[PBEsol] K3TiTa2O9 (space group P-3m1), neutral Ti-on-K antisite (site 1 of 2), 30-atom cell, from the pure elements: formation energy E_f = -3.69 eV